DFT results

vapor-phase reaction of the acetylacetonate complex Cu(acac) with H2 yielding CuH2(acac), acac: acetylacetonate / ωB97X-D3(BJ) (remark: a species has a lower, rearranged form; a species is a high-lying triplet, not what would really form) / Hirshfeld (stockholder) charge of copper in the product: 0.53 e
vapor-phase oxidative addition (OA) step CuCl + HCl → CuHCl2 / ωB97X-D3(BJ) (remark: a species has a lower, rearranged form; a species is a high-lying triplet, not what would really form) / Hirshfeld (stockholder) charge of copper in the product: 0.50 e